DFT results

We ran optB88-vdW//rev-vdW-DF2 on NH adsorption on Ni-terminated δ-Ni2Si(100), axes ordered b < a < c (remark: the same calculation in rev-vdW-DF2 missed its lab check) and found that its formation energy (reference species: NH3(g), H2(g)) is 0.05 eV.

When CaAg (Cmcm) (J ∥ [100] on (011), single crystal, Fuchs-Sondheimer-type diffuse surfaces with p = 0) is calculated with r²SCAN + a Boltzmann size-effect model (remark: not checked against measurements; its bulk resistivity comes from a calculation that missed its lab check), the film resistivity ρ at t = 5 nm, T = 295 K is 27.1 μΩ cm, the film resistivity ρ at t = 10 nm, T = 295 K is 21.2 μΩ cm and the film resistivity ρ at t = 20 nm, T = 295 K is 18.0 μΩ cm.

When H interstitial in amorphous In-Ga-Zn-O (In:Ga:Zn = 2:3:1) (averaged over sites) is calculated with HSE06 (relaxed in HSE06) (remark: a learned potential made the glass; probably too shallow; leaves out levels buried in the valence band, so may be too shallow), the occupied KS level of H measured from the conduction-band minimum, q = -1 is -2.23 eV.

When gas-phase elimination of atomic bromine from SnHBr3⁺ yielding SnHBr2⁺ is calculated with ωB97M-V//ωB97X-D3(BJ) (remark: not checked against measurements), the D(0 K) is 0.93 eV.

When wurtzite GaN with In on 16.7% of the cation sites ((0001) film at -1% biaxial strain, one quasi-random Ga40In8N48 cell) is calculated with LDA (remark: not checked against measurements), the κ⊥ (static, perpendicular to c, fixed strain) is 10.04 and the κ33 (static, fixed strain) is 11.25.

We ran PBE0-D3(BJ)/SMD//B3LYP-D4 with no outer waters and a literature proton hydration energy on the aqueous equilibrium [SnF2(OH)2(H2O)2] ⇌ [SnF2(OH)3(H2O)]⁻ + H⁺ (remark: the same calculation in ωB97M-V/SMD missed its lab check; the method's mean absolute error on like measurements is 4.1 log units) and found that its acidity constant pK_a at 25 °C is 4.0.

We ran r²SCAN+rVV10 on bis(ethylcyclopentadienyl)ruthenium adsorbed on a full inhibitor layer of benzenethiol (bound by PhSH → C6H5* + S* + ½ H2; 1.9 per nm²) on bare Ru(0001) (1.57 nm² cell) and found that its d_min(H_molecule–S_inhibitor) is 2.82 Å, its precursor Ru height relative to the top of the undisturbed layer (highest heavy atom) is 3.3 Å and its total Bader charge of the adsorbed molecule is -0.01 e.

When Si_N in 2H-aluminum nitride (M_tot = 0 μ_B at q = +5, M_tot = 1 μ_B at q = +4, metastable state at q = +4) is calculated with r²SCAN (remark: the same atoms are lower as another defect; it has rearranged away from the named sites; one charge is never the lowest (negative U); an unsure charge correction; the carrier changes its orbital on the way; one vibration describes it poorly; such barriers missed their lab check, and real ones can be far lower), the Marcus-theory energy barrier to electron capture, initial charge +5 is 0.49 eV, the classical hole trapping barrier from configuration-coordinate potential energy curves, defect charge +4 before capture is 0.17 eV and the nonradiative hole capture barrier in the Marcus approximation, charge state +4 before capture is 0.02 eV.

We ran r²SCAN-D4//ωB97X-D3(BJ) on the gas-phase dissociative ionization e⁻ + SiMe3(nBu) → SiMe3 + nBu⁺ (rearranged) + 2 e⁻ (remark: not checked against measurements) and found that its thermochemical onset at 0 K is 10.56 eV.

When the reaction Rh(CH3C(O)CHC(CH2)O)(CO)2* → Rh(CO)2* + CH3C(O)CHC(CH2)O* on Si-terminated MnP-type RhSi(011) (axes b < a < c) is calculated with optB88-vdW//rev-vdW-DF2 (remark: this method puts whole depositions too far uphill), the reaction energy with each species adsorbed separately is -1.02 eV.

When gaseous CrBr2 is calculated with PBE0-D3(BJ), the Cr-Br bond distance, center to ligand is 2.313 Å, the IAO partial charge of the central Cr atom is 1.03 e and the net Bader charge on the Cr center is 1.19 e.

When CHCHCHCHCH* dissociation to CHCHCHCCH* + H* on the CoSi(100) surface exposing both Co and Si is calculated with r²SCAN+rVV10//rev-vdW-DF2 (remark: not checked against measurements; the slab's lower magnetic state isn't used), the reaction energy with each species adsorbed separately is 0.44 eV.

We ran ωB97M-V/SMD//B3LYP-D4 on the intermediate in the aqueous cleavage of the Si-Cl bond of Si(OSiH3)2(OH)-Cl (a cluster model of SiO2 with leftover Cl) by water (3 further explicit waters, in pure water, associative path; at this point: adduct) and found that its Si-Cl Wiberg bond order (bond to the leaving group) is 0.49, its intrinsic atomic orbital (IAO) charge on the Si center is 1.80 e and its IAO partial charge of the leaving chlorine atom is -0.59 e.

When a Ga atom (bonded to 4 O at 1.82 to 1.88 Å) in low-density amorphous InGaZnO4 (5.53 g/cm³) (pristine, quenched model 4) is calculated with LAK on r²SCAN geometries (remark: such values missed their lab check; a learned potential made the glass), the ⁷¹Ga NMR quadrupolar coupling parameter C_Q is 25.5 MHz.

When the reaction Cl* + H* → HCl(g) (recombinative desorption) at the two atoms of one dimer (Si-Cl and Si-H) on otherwise clean Si(001)-(2×1) with one subsurface P atom directly below the reaction site (periodic surface cell, 2.36 nm²) is calculated with HSE06-D3(BJ)//r²SCAN+rVV10 (remark: not checked against measurements; its electronic state is in doubt), the energy of reaction to the separated products is 2.96 eV.

When the reaction AlH(CH3)Br* → AlH(CH3)* + Br* on Al-terminated Al3Ti(110) is calculated with rev-vdW-DF2, the breaking Al-Br bond distance at the TS is 3.11 Å, the absolute value of the transition-state imaginary frequency, frozen slab is 38 cm⁻¹, the net adsorbate charge at the transition state from Bader analysis is -1.18 e and the zero-point energy correction to the forward activation energy is -0.01 eV.